Computed values

Task: estimate the SevenNet-l3i5 (machine-learned potential) result for Cr2Ga [I4/mmm] (remark: without LO-TO splitting).
Answer: maximum zone-center phonon frequency (no LO-TO splitting) 310 1/cm